Simulation summary

When Ga2Au2Y (P4/nmm, tetragonal) is calculated with optB86b-vdW, the density of states within about 0.2 eV of the Fermi energy is 0.489 states/eV per atom.
We ran PET-MAD-S 1.6 (machine-learned potential) on the (010) surface of PtPd4Bi (C2/m) (8.5 Å film) and found that its γ_surf is 1.6 J/m².
When a nickel-for-rhodium substitution (Ni_Rh) (site 3 of 3) in PdRh3Y4 (P4/mmm, tetragonal) (1 out of 12) is calculated with BEEF-vdW, the density of states within about 0.4 eV of the Fermi energy is 0.561 states/eV per atom.
We ran GGA-PBEsol on an InZnZr4(110) slab (C2/m, monoclinic) (14.5 Å thick) and found that its density of states within about 0.2 eV of the Fermi energy is 0.807 states/eV per atom.